compound & symmetry & functional & average atomic basin volume of barium from Bader analysis [Å3] & average atomic basin volume of tellurium from Bader analysis [Å3] & average atomic basin volume of oxygen from Bader analysis [Å3] \\
\hline
barium tellurite (BaTeO$_3$) & #62 & r2SCAN & 24.4 & 20.9 & 16.4 \\